Simulation summary

Hf2Nb2MoC5 (R-3m)
functional: MACE-MPA-0 (machine-learned potential)
E_form: -0.6 eV per atom